r²SCAN predicts that SrHgF4 [P4/nmm] (2 + 2 superlattice) (remark: doubtful: two programs disagree under PBEsol) has a directionally averaged hole effective mass (harmonic mean) of 3.119 m_0.

r2SCAN+D3(BJ) predicts that Bi6S2Se2Te5 [C2/m] has a directionally averaged hole effective mass (harmonic mean) of 0.242 m_0.

PBEsol predicts that MgZn4Se3Te2 [Cm] has a directionally averaged hole effective mass (harmonic mean) of 0.244 m_0.

r²SCAN gives In5PAs4 [Imm2] (remark: doubtful: the gap is so narrow that the bands may be inverted) a directionally averaged hole effective mass (harmonic mean) of 0.061 m_0.

PBEsol predicts that CaMg2PAs [P3m1] has a directionally averaged hole effective mass (harmonic mean) of 0.292 m_0, a polycrystalline shear modulus in the Voigt-Reuss-Hill approximation of 40.45 GPa, an aggregate Young's modulus Y (VRH) of 97.96 GPa, a second-order elastic constant C11 of 113.7 GPa and a second-order elastic constant C12 of 38.04 GPa.

r²SCAN predicts that CaSn2Te3 [P-3m1] has a directionally averaged hole effective mass (harmonic mean) of 0.129 m_0.

TASK predicts that CdZn2SSe2 [Cm] has a directionally averaged hole effective mass (harmonic mean) of 0.420 m_0.

r²SCAN gives Pb3ZnSTe2Se [Pm] (remark: doubtful) a directionally averaged hole effective mass (harmonic mean) of 0.294 m_0.

HLE17 predicts that KMgBiBr6 [P312] (remark: doubtful) has a directionally averaged hole effective mass (harmonic mean) of 8.230 m_0.

r²SCAN predicts that BaAlGaPo4 [I222] has a directionally averaged hole effective mass (harmonic mean) of 0.241 m_0, a highest Gamma-point phonon wavenumber of the calculated cell of 288.8 cm^-1 and an alloy formation enthalpy from the I422 parent compounds BaAl2Po4 and BaGa2Po4 of 1.551 meV/atom.

r2SCAN+D3(BJ) predicts that CuLaO2 [R-3m] has a directionally averaged hole effective mass (harmonic mean) of 1.395 m_0.

r²SCAN gives RbScSnBr6 [P312] (remark: doubtful) a directionally averaged hole effective mass (harmonic mean) of 5.546 m_0.

GAM gives MgZnSe2 [R3m] a directionally averaged hole effective mass (harmonic mean) of 0.346 m_0, a polycrystalline shear modulus in the Voigt-Reuss-Hill approximation of 20.18 GPa, an aggregate Young's modulus Y (VRH) of 52.48 GPa, a second-order elastic constant C11 of 77.14 GPa and a second-order elastic constant C12 of 29.02 GPa.

HSE06 gives RbKNa2Se2 [P4mm] (remark: doubtful) a directionally averaged hole effective mass (harmonic mean) of 1.257 m_0.

WC predicts that ZnGaAlSe3Te [P1] has a directionally averaged hole effective mass (harmonic mean) of 0.308 m_0.

AM05 gives CdAgPO4 [I-4] a directionally averaged hole effective mass (harmonic mean) of 3.427 m_0.

r²SCAN gives Sc2Te3 [P2_1/m] a directionally averaged hole effective mass (harmonic mean) of 0.244 m_0.

r2SCAN+SOC gives Cd2HgZn3Te6 [P3m1] a directionally averaged hole effective mass (harmonic mean) of 0.153 m_0.

rev-vdW-DF2 predicts that Rb3Ag3Sb2 [R-3m] has a directionally averaged hole effective mass (harmonic mean) of 0.652 m_0.

PBEsol predicts that RaMg2SeS2 [Immm] has a directionally averaged hole effective mass (harmonic mean) of 0.407 m_0, a polycrystalline shear modulus in the Voigt-Reuss-Hill approximation of 29.14 GPa, an aggregate Young's modulus Y (VRH) of 74.01 GPa, a Poisson's ratio (Hill) of 0.270 and a longitudinal acoustic velocity (polycrystalline average) of 4.411 km s⁻¹.

vdW-DF-cx predicts that YAgS2 [C2] has a directionally averaged hole effective mass (harmonic mean) of 0.598 m_0.

PBEsol gives PbGeO4 [Pnc2] (remark: doubtful: the gap is so narrow that the bands may be inverted) a directionally averaged hole effective mass (harmonic mean) of 2.381 m_0.

r²SCAN predicts that Sc4GaN5 [C2/m] has a directionally averaged hole effective mass (harmonic mean) of 0.463 m_0.

PBEsol gives BaTaNbO6 [Cm] (remark: doubtful) a directionally averaged hole effective mass (harmonic mean) of 1.299 m_0.